{"formula": "SrCd2O3", "sg": "Immm", "case": "in the unit cell of SrZn2O3", "xc": "DFT-r2SCAN", "calculated band gap [eV]": 0.54}